First-principles data

When the (11-20) surface of trigonal MgGeN2 (magnesium germanium nitride) (space group P3m1, trigonal) (6.5 Å thick film) is calculated with PET-OMat-S (machine-learned potential), the surface formation energy is 1.10 J/m2. When the (11-20) surface of Be3CdS3Se (space group R3m) (5.4 Å film) is calculated with DFT-r2SCAN, the surface formation energy is 0.34 J/m2. We ran rigid-ion Morse (force field) on the (10-10) surface of ScAl3O6 (space group P-3m1) (5.4 Å film) and found that its surface formation energy is 1.83 J/m2. We ran RPBE on the (001) surface of vanadium dioxide(R) (7.1 Å thick film) and found that its surface formation energy is 1.11 J/m2.